Calculated properties

When SbTeS2 in P1 (on the lattice of AsTeS2) is calculated with HISS, the calculated energy gap is 1.24 eV.
When Ni8Ga in I4/mmm is calculated with PBEsol+SOC, the net magnetic moment μ is 0.32 μB per atom.